compound; case; theory; remark; ¹⁷O quadrupolar coupling constant C_Q [MHz]; EFG tensor asymmetry
amorphous InGaZnO4 (cooled at 270 K/ps); "O atom (bonded to 2 In and 2 Zn; 3.86 Å from the defect) at an O vacancy (charge +2; the missing O was bonded to 1 In, 1 Ga and 2 Zn; nearest metals In at 2.2 Å, Ga at 2.4 Å, Zn at 2.4 Å, Zn at 2.5 Å and In at 3.6 Å)"; r2SCAN meta-GGA; "such values missed their lab check; a learned potential made the glass; the sign means little, as η is near 1"; 3.70; 0.97